Simulation summary

Formula & Case & Functional & Remark & Reacting C-H distance at the transition state [Å] & Reacting H-Ru distance at the transition state [Å] & Reacting C-Ru distance at the transition state [Å] \\
\hline
bare Ru(0001) surface & reaction HfCpCl3 → C5H4Cl3Hf* + H* (by C-H scission; HfCpCl3 = trichloro(cyclopentadienyl)hafnium) at a full inhibitor layer of (dimethylamino)trimethylsilane (bound by SiMe3(NMe2) → SiC5H14N* + ½ H2; 1.9 per nm²), cell footprint 1.57 nm² & r²SCAN+rVV10 & the inhibitors move aside, over an unknown barrier & 1.45 & 1.81 & 2.16 \\